According to r2SCAN meta-GGA, Cu3NiO6 [Cmmm, no. 65] has a paramagnetic Curie temperature θp of 40 K.
According to r2SCAN+SOC, valence-band holes in Cd4ZnSe5 [R3m, no. 160] (remark: The undoped crystal's own electrons and holes change the coefficient by 10 μV/K or more up to 10¹⁸ per cm³ at 900 K, and the second set's often at heavier doping and lower temperature too. Those values hang on the gap, and on giving electrons and holes the same relaxation time. r2SCAN usually makes a gap too narrow. HSE06 gives these bands a gap of 1.45 eV) has a maximum PF/τ at 600 K of 19 ×10¹⁰ W/(m K² s).
According to r2SCAN with HSE06 band edges, Cl_O in barium zirconate [R-3c, no. 167] (growth conditions most conducive to defect formation) (remark: further charges may be stable) has a defect formation energy with EF halfway between the VBM and CBM of 0.85 eV.
According to r2SCAN+SOC, Fe3Rh [Immm, no. 71] has a μ_orb of Rh (spins ∥ a) of 0.065 μ_B and an orbital contribution to the Rh magnetic moment with spins oriented along the c axis of 0.059 μ_B.
At the r2SCAN+U level, PrCu3Fe4O12 [Im-3] (at 600 K) shows a percent of heat-carrying phonon scattering due to four-phonon processes of 6.
According to r2SCAN meta-GGA, the 197Au Mössbauer spectrum of BaCaAu2Ga2 [P-3m1, no. 164] has an Au quadrupole splitting of 2.62 mm/s, a zz component of the Au electric-field-gradient tensor in its principal axis system of 24.7 ×10²¹ V/m² and a (Vxx − Vyy)/Vzz at the Au site of 0.00.
According to r2SCAN+SOC, CrTiSe4 [P2/m, no. 10] has a magnetocrystalline anisotropy constant of 0.0083 MJ/m³ and a magnetocrystalline energy of 0.0066 meV per magnetic atom.
At the r2SCAN meta-GGA level, BaAuAl2 [R3m, no. 160] shows a magnitude of CQ(Au) of 351 MHz and a highest NQR transition frequency for Au of 175 MHz.
According to r2SCAN meta-GGA, Hf3RhIr2Al3 [P-62m, no. 189] has a zz component of the Ir electric-field-gradient tensor in its principal axis system of 42.5 ×10²¹ V/m², a (Vxx − Vyy)/Vzz at the Ir site of 0.00, a magnitude of CQ(Ir) of 839 MHz and a highest NQR transition frequency for Ir of 420 MHz.
At the r2SCAN with HSE06 band edges level, C_O in barium pentatitanate [P2_1/c, no. 14] (Wyckoff position 4e (0.21, 0.57, 0.67), at the chemical potential limit most favorable to the defect) (remark: further charges may be stable) shows an E_form at the VBM (q = +2) of -2.26 eV and an E_form at the VBM (q = +1) of 1.01 eV.
According to r2SCAN+rVV10 with HSE06 band edges, Bi2O2Se(101) [I4/mmm] on Ba2PbO4(001) [I4/mmm] has a conduction band offset Ec(film) − Ec(substrate) of -0.07 eV.
At the r2SCAN+rVV10 shifted to the HSE06 gap level, LiCl2 [P-1] shows an Abbe number of 21.
According to r2SCAN+SOC, CrAu3 [Pmmn] has a m_orb(Cr) for M ∥ b of -0.031 μ_B and a m_orb(Cr) for M ∥ [−0.04 0 1] of -0.028 μ_B.
At the HSE06+SOC level, valence-band holes in Ca3Ga5 [Cmcm, no. 63] shows a maximum PF/τ at 300 K of 0.59 ×10¹⁰ W/(m K² s), a maximum PF/τ at 600 K of 2.4 ×10¹⁰ W/(m K² s) and a maximum PF/τ at 900 K of 5.6 ×10¹⁰ W/(m K² s).
At the r2SCAN meta-GGA level, NbIrGe [Pnma, no. 62] shows a magnitude of CQ(Ir) of 50.6 MHz and a highest NQR transition frequency for Ir of 27.1 MHz.
According to HSE06+SOC, valence-band holes in SrBiSbO6 [P-31c, no. 163] (remark: The holes are so heavy that they may hop rather than move in bands, which the calculation assumes) has a maximum PF/τ at 300 K of 11 ×10¹⁰ W/(m K² s), a maximum PF/τ at 600 K of 13 ×10¹⁰ W/(m K² s) and a maximum PF/τ at 900 K of 12 ×10¹⁰ W/(m K² s).
According to r2SCAN meta-GGA, LaIrC [P42/mmc] has a zz component of the Ir electric-field-gradient tensor in its principal axis system of -81.7 ×10²¹ V/m² and a (Vxx − Vyy)/Vzz at the Ir site of 0.05.
According to r2SCAN meta-GGA, CuAuS4 [P2_1/m, no. 11] has a magnitude of CQ(Au) of 330 MHz and a highest NQR transition frequency for Au of 166 MHz.
According to r2SCAN meta-GGA, Ni3Rh3Ir2 [C2/m, no. 12] has a zz component of the Ir electric-field-gradient tensor in its principal axis system of -5.32 ×10²¹ V/m², a (Vxx − Vyy)/Vzz at the Ir site of 0.99, a magnitude of CQ(Ir) of 105 MHz and a highest NQR transition frequency for Ir of 60.4 MHz.
According to HSE06+SOC, conduction electrons in Sr2MgBiP [Cmc2_1, no. 36] has a S (600 K, doping 1e+21 cm⁻³) of -52 uV/K.
At the r2SCAN+U+rVV10 level, InSnVF6 [P1, no. 1] shows a square root of the a-axis mean-square displacement of In at 298 K of 0.146 Å, a b-axis RMS displacement of In at 298 K of 0.156 Å, a root-mean-square displacement of indium along the c axis at 298 K of 0.151 Å, a square root of the a-axis mean-square displacement of Sn at 298 K of 0.144 Å, a b-axis RMS displacement of Sn at 298 K of 0.129 Å and a root-mean-square displacement of tin along the c axis at 298 K of 0.131 Å.
At the r2SCAN meta-GGA level, Co3GaAl2 [P4/mmm, no. 123] shows a paramagnetic Curie temperature θp of -286 K.
At the r2SCAN+SOC level, VCoNiZn [P4mm, no. 99] shows an orbital contribution to the Ni magnetic moment with spins oriented along the c axis of 0.024 μ_B.
According to r2SCAN+rVV10, Mg2ScI6 [P-1] has a local magnetic moment on Sc of 0.69 μ_B.
At the r2SCAN+SOC level, CrMnAlC [P-3m1, no. 164] shows an orbital contribution to the Mn magnetic moment with spins oriented along the c axis of 0.017 μ_B and a μ_orb of Mn (spins ∥ a) of 0.020 μ_B.
At the r2SCAN+rVV10 with HSE06 band edges level, O_F in CaSn2F6 [P-1, no. 2] (2i Wyckoff site with reduced coordinates (0.41, 0.94, 0.11)) shows an E(3+/2+) - E_VBM of 0.31 eV and an E(2+/+) - E_VBM of 0.35 eV.
According to r2SCAN+U, LaEuCoH6 [F-43m] has a magnon stiffness constant D of 28 meV Å² and an Aex of 1.0 pJ/m.
At the r2SCAN meta-GGA level, MgIn4Sn [P-6m2, no. 187] shows an energy above the convex hull of 108 meV atom⁻¹.
According to r2SCAN+rVV10 with HSE06 band edges, ZnTe(110) [F-43m] on TlBr(100) [Pm-3m] (remark: this method missed its lab check) has a conduction band offset Ec(film) − Ec(substrate) of -0.09 eV.
According to r2SCAN meta-GGA, Ac3NiAl2O9 [P-3m1, no. 164] has a magnon stiffness constant D of 476 meV Å² and an Aex of 1.1 pJ/m.
According to HSE06 hybrid DFT, RbTeF6 [R-3m, no. 166] has a calculated bandgap of 1.58 eV.
At the r2SCAN meta-GGA level, HfMn4Pt15 [P4/mmm] shows a zz component of the Hf electric-field-gradient tensor in its principal axis system of -2.00 ×10²¹ V/m², a magnitude of CQ(Hf) of 163 MHz and a highest NQR transition frequency for Hf of 34.9 MHz.